Computed values

Compound & Space group & Functional & Result \\
\hline
GeAs & P4/mmm & PBE & density of states within about 0.4 eV of the Fermi level 0.416 states/eV per atom; energy of mixing from Ge and As in the Pm-3m structure -53.58 meV/atom \\
LaCu2Pt3 & Cmmm & PBE & density of states within about 0.4 eV of the Fermi level 0.443 states/eV per atom \\